DFT results

| compound | symmetry | case | method | remark | result | lab value |
|---|---|---|---|---|---|---|
| ordered MgTe0.75Se0.25 | P-43m, no. 215 | - | r2SCAN+D3(BJ) | doubtful: it includes the strain energy of another functional's geometry | formation energy from the elements -1.1 eV per atom | - |
| (110)-oriented Fe2PtNi surface | Pmmm, no. 47 | 6.3 Å film | PBE | doubtful: it includes the strain energy of another functional's geometry | specific surface energy 2.1 J m-2 | - |
| Co2Ni2CuPd3 | Pmm2, no. 25 | - | PBEsol | doubtful: it includes the strain energy of another functional's geometry | ΔH_mix relative to CoNiCu2 (Pmm2) and CoNiPd2 (Pmm2) -22.36 meV per atom | - |
| vanadium(IV) sulfide | P63/mmc, no. 194 | 2D slab, 4 layers | PBEsol | - | computed bandgap energy 0.0 eV | - |
| AlScO3 | P3m1, no. 156 | 2D slab, 1 layer | MACE-MPA-0+D3(BJ) (machine-learned potential) | - | cleaving energy 1.1 J m-2 | - |
| BaSrHf2O6 | Cmmm, no. 65 | neutral native Sr interstitial (Sr_i), 30-atom cell, from the pure elements | RPBE | doubtful: it includes the strain energy of another functional's geometry | E_form 7.8 eV | - |
| (010)-oriented Mg2CdHg2S2Te3 surface | Cm, no. 8 | 4.4 Å film | LDA | - | specific surface energy 0.3 J m-2 | - |
| elemental silicon | - | - | PBEsol | - | computed bandgap energy 0.5 eV | band gap 1.12 eV (adamantine, 300 K) |
| (010)-oriented ordered Hf0.5Ti0.5Si surface | P21/m, no. 11 | 7.4 Å film | revPBE | - | electronic density of states near the Fermi level (within about 0.2 eV) 0.582 states/eV per atom | - |
| BaCaGa4P4 | P-3m1, no. 164 | - | r2SCAN | - | electronic density of states near the Fermi level (within about 0.2 eV) 0.026 states/eV per atom | - |
| BiSbSe3 | Cm, no. 8 | - | HSE06@PBE | doubtful: the step to a band edge, which was taken from another method's bands, may not hold here | computed lowest direct bandgap 0.606 eV | - |
| W2SSe3 | P3m1 | neutral Li interstitial, 24-atom cell | GFN1-xTB (tight binding) | - | computed widest gap in the density of states around E_F 0.519 eV; computed occupied-unoccupied gap 0.000 eV | - |
| Sc2InGaN4 | Pmm2, no. 25 | - | PBEsol | - | one-third of the trace of the high-frequency dielectric tensor 9.299; directionally averaged long-wavelength refractive index 3.049 | - |
| MoCrSi2 | P21 | (001) surface, 4.7 Å film | LDA | doubtful: it includes the strain energy of another functional's geometry | specific surface energy 2.5 J m-2 | - |
| ordered Ge1.5Si1.5N4 | Pm, no. 6 | substitutional C impurity at the N site (C_N) (site 7 of 8), 1 in 16 | r2SCAN | - | energy of substitution 3.3 eV | - |
| Na6AsPS8 | P-4, no. 81 | - | PBEsol | - | harmonic mean of the directional hole effective masses 0.974 m_e; Γ-point frequency of the computational cell's topmost phonon branch 530.0 cm-1 | - |